With DFT (r2SCAN), we obtain for Sr2Ag4Zn3 (Fmmm) a states at the Fermi level of 0.43 per eV per atom.
Calculations on monoclinic C18H13NO (C2/c, No. 15) with r2SCAN+rVV10 yield a mean Bader basin volume (C) of 10.6 Å³, a mean Bader basin volume (H) of 6.7 Å³, a mean Bader basin volume (O) of 13.9 Å³ and a mean Bader basin volume (N) of 11.3 Å³.
Calculations on Laves phase Bi2Cs with r2SCAN+rVV10 yield a states at the Fermi level of 0.43 per eV per atom.
Calculations on rhombohedral CrZnF6 (R-3, No. 148) with r2SCAN+U yield a mean electron effective mass of 15.00 m_e.
Calculations on monoclinic Y6SbAs2Se3 (C2/m, No. 12) with r2SCAN+rVV10 yield a formation energy of -1.90 eV/atom.
With DFT (r2SCAN), we obtain for orthorhombic Zn2Ir2B (Cmcm, No. 63) a mean Bader charge (Ir) of -0.63 e, a mean Bader charge (Zn) of 0.50 e and a mean Bader charge (B) of 0.25 e.
Calculations on rhombohedral Ni9Mg2Pr (R-3m, No. 166) with DFT (r2SCAN) yield a mean Bader charge (Pr) of 1.48 e, a mean Bader charge (Mg) of 1.59 e and a mean Bader charge (Ni) of -0.52 e.
With DFT (r2SCAN), we obtain for CaMg2Cu9 (R-3m) a permittivity at 633 nm (ε1) of -13 and a permittivity at 633 nm (ε2) of 8.5.
With r2SCAN shifted to the HSE06 gap+SOC, we obtain for orthorhombic CuBi3SrS6 (Pmc2_1, No. 26) a calculated onset above band gap of 0.07 eV, an onset of direct absorption at 10 per μm of 2.05 eV, a direct absorption at 589 nm of 11 per μm and an efficiency of an ideal solar cell 0.5 μm thick by direct absorption of 29.7 %.
With r2SCAN+rVV10, we obtain for C10H8N6Se2Zn (C2/c) an energy above hull of 334 meV/atom, a cohesive energy of 4.77 eV/atom and a density of 2.06 g/cm³.
Calculations on C5H4O2N2 (P21/m) with r2SCAN+rVV10 shifted to the HSE06 gap yield a refractive index at 589 nm (along b) of 1.49, a refractive index at 589 nm (along a) of 1.89 and a refractive index at 589 nm (perpendicular to the ab plane) of 1.92.
With DFT (r2SCAN), we obtain for rhombohedral AgPd2Mg4 (R-3m, No. 166) an absorption of a small sphere in water (400 to 700 nm) of 28 μm²/μm³ and an absorption of a small sphere in water (700 to 1350 nm) of 2.3 μm²/μm³.